Calculated properties

compound, space group, case, method, total magnetic moment per cell [Bohr magnetons], largest local spin magnetic moment μ_spin [Bohr magnetons]
Y6TaNbO14, C2/m, "neutral Nb interstitial, 44-atom cell", LDA, 1, 0.511